Simulation summary

MgGe2O5 in Pc, monoclinic by HSE06@PBE => calculated widest gap near the Fermi level 3.547 eV, calculated gap between filled and empty levels 3.547 eV